Simulation summary

orthorhombic ThCo<sub>2</sub>SiC (Cmcm) was studied in r²SCAN, where its electrons per atom (filled shells, Th 6d) equals 2.8, its electrons per atom (filled shells, Th 5f) equals 0.6, its band centre from the Fermi level (filled shells, Th 5f) equals -2.45 eV, its electrons per atom (filled shells, Co 3d) equals 7.8, its band centre from the Fermi level (filled shells, Co 3d) equals -2.41 eV and its electrons per atom (filled shells, Si 3p) equals 2.9. Within r²SCAN, tetragonal La<sub>5</sub>Sc<sub>4</sub>Sn<sub>4</sub> (I4/m) is found to have an electrons per atom (filled shells, Sn 5s) of 1.4, a band centre from the Fermi level (filled shells, Sn 5s) of -7.22 eV, an electrons per atom (filled shells, Sn 5p) of 3.2 and a band centre from the Fermi level (filled shells, Sn 5p) of -1.84 eV. Within r²SCAN, tetragonal Y<sub>2</sub>Ni<sub>3</sub>RhGe<sub>4</sub> (P-4m2) is found to have an electrons per atom (filled shells, Ge 4s) of 1.4, a band centre from the Fermi level (filled shells, Ge 4s) of -9.35 eV, an electrons per atom (filled shells, Ge 4p) of 3.0 and a band centre from the Fermi level (filled shells, Ge 4p) of -3.69 eV. Within r²SCAN, Ti2VPt (Ama2) is found to have an electrons per atom (filled shells, Ti 3d) of 3.0, a band centre from the Fermi level (filled shells, Ti 3d) of -1.55 eV, an electrons per atom (filled shells, V 3d) of 3.9, a band centre from the Fermi level (filled shells, V 3d) of -1.44 eV, an electrons per atom (filled shells, Pt 5d) of 8.8 and a band centre from the Fermi level (filled shells, Pt 5d) of -4.31 eV. Within r²SCAN, orthorhombic Ni<sub>3</sub>Pd<sub>3</sub>Sn<sub>2</sub> (Pmmm) is found to have an electrons per atom (filled shells, Ni 3d) of 8.9, a band centre from the Fermi level (filled shells, Ni 3d) of -1.32 eV, an electrons per atom (filled shells, Pd 4d) of 9.3, a band centre from the Fermi level (filled shells, Pd 4d) of -3.24 eV, an electrons per atom (filled shells, Sn 5s) of 1.4 and a band centre from the Fermi level (filled shells, Sn 5s) of -7.95 eV. Within r²SCAN, monoclinic LaTiTaO<sub>6</sub> (C2) is found to have an electrons per atom (filled shells, La 5d) of 1.0, a band centre from the valence band top (filled shells, La 5d) of -2.56 eV, an electrons per atom (filled shells, La 4f) of 0.2, a band centre from the valence band top (filled shells, La 4f) of -1.56 eV, an electrons per atom (filled shells, Ti 3d) of 1.9 and a band centre from the valence band top (filled shells, Ti 3d) of -2.84 eV. monoclinic CoAu<sub>2</sub>F<sub>8</sub> (C2/m) was studied in r2SCAN+U+rVV10, where its electrons per atom (filled shells, Co 3d) equals 6.7, its band centre from the Fermi level (filled shells, Co 3d) equals -5.51 eV, its electrons per atom (filled shells, Au 5d) equals 8.9, its band centre from the Fermi level (filled shells, Au 5d) equals -3.21 eV, its electrons per atom (filled shells, F 2p) equals 5.6 and its band centre from the Fermi level (filled shells, F 2p) equals -3.97 eV. tetragonal MnNi<sub>2</sub>RhN (P4/mmm) was studied in r²SCAN, where its electrons per atom (filled shells, N 2p) equals 4.3 and its band centre from the Fermi level (filled shells, N 2p) equals -6.30 eV. Within r2SCAN+rVV10, Sr2ZnSbAs (Cmc21) is found to have an electrons per atom (filled shells, As 4s) of 1.8, a band centre from the valence band top (filled shells, As 4s) of -10.28 eV, an electrons per atom (filled shells, As 4p) of 4.9 and a band centre from the valence band top (filled shells, As 4p) of -1.88 eV. triclinic C<sub>12</sub>H<sub>14</sub>N<sub>2</sub>OS (P-1) was studied in r2SCAN+rVV10, where its electrons per atom (filled shells, N 2p) equals 3.5, its band centre from the valence band top (filled shells, N 2p) equals -4.93 eV, its electrons per atom (filled shells, S 3p) equals 3.9 and its band centre from the valence band top (filled shells, S 3p) equals -3.15 eV. Within r²SCAN, BaLaIr4Ge4 (P4/mmm) is found to have an electrons per atom (filled shells, Ba 5p) of 6.0, a band centre from the Fermi level (filled shells, Ba 5p) of -13.63 eV, an electrons per atom (filled shells, La 5d) of 2.1, a band centre from the Fermi level (filled shells, La 5d) of -3.32 eV, an electrons per atom (filled shells, La 4f) of 0.2 and a band centre from the Fermi level (filled shells, La 4f) of -2.48 eV. La3Ni8Ga (R3m) was studied in r²SCAN, where its electrons per atom (filled shells, Ga 4s) equals 1.3, its band centre from the Fermi level (filled shells, Ga 4s) equals -6.51 eV, its electrons per atom (filled shells, Ga 4p) equals 2.2 and its band centre from the Fermi level (filled shells, Ga 4p) equals -3.34 eV.